Calculations on the (105) surface of Pd2Zn (I4/mmm) with DFT (LDA) yield a surface energy per unit area of 1.94 J/m². With r2SCAN with independent particles and G0W0's gap, at long wavelengths, we obtain for dysprosium(III) selenide (Pnma, #62) an independent-particle birefringence Δn in the long-wavelength limit of 0.074 and an independent-particle refractive index in the long-wavelength limit of 2.76. With DFT (r2SCAN), we obtain for ZnBeSi2N4 (I-4) (temperature: 300, grain: 20) a max. principal κ_L (300 K, BTE, r2SCAN) of 59.97 W m-1 K-1, an isotope-pure κ_ph at T = 300 K, averaged over directions (BTE, r2SCAN) of 58.46 W m-1 K-1, a 4-phonon to total scattering rate ratio for heat-carrying modes (phonon BTE, r2SCAN, 300 K) of 2.0 %, a phonon mean free path at 50% cumulative lattice thermal conductivity at 300 K (BTE, r2SCAN) of 223.8 nm, a κ_lat along the a axis at 300 K from the phonon Boltzmann equation in r2SCAN of 49.81 W m-1 K-1 and a phonon thermal conductivity along b at 300 K from r²SCAN Boltzmann transport calculations of 49.81 W m-1 K-1. Calculations on MgScZr2N4 (P4/mmm, #123) with DFT (r2SCAN) yield a net magnetization of 0.00 μB per atom.